Calculated properties

formula  space group  system  method  cell parameter a [Å]  unit-cell parameter c [Å]  average distance from the impurity site to the 9 nearest atoms [Å]  ΔV_atom/V_atom [%]
trigonal Zr₃Ti₃SiAs₂  P31m, trigonal  As-site P, 1 of 6 replaced  r2SCAN  6.942  3.768  2.749  -0.775